DFT results

LiInSnO4 (Pmc21) by SevenNet-l3i5 (machine-learned potential) → bulk modulus B_0 100 GPa
Hf2SSe3 (C2, monoclinic) by MACE-MPA-0 (machine-learned potential) → bulk modulus B_0 10 GPa
Co2PtNiSi4 (Pm, monoclinic) by MACE-MPA-0 (machine-learned potential) → bulk modulus B_0 182 GPa
In (I4/mmm, tetragonal) by WC → bulk modulus B_0 43 GPa [experiment: bulk modulus 39.1 GPa (piston-cylinder compression)]
Hg6S2Se3Te (P3m1, trigonal) by PET-MAD-S 1.6 (machine-learned potential) → bulk modulus B_0 47 GPa
Co2CuAl (P-6m2, hexagonal) by MACE-MPA-0 (machine-learned potential) → bulk modulus B_0 146 GPa
LuCoFeO4 (R3m, rhombohedral) by PET-OMat-S (machine-learned potential) → bulk modulus B_0 150 GPa
Fe3In2 (R-3m) by PET-OMat-S (machine-learned potential) → bulk modulus B_0 86 GPa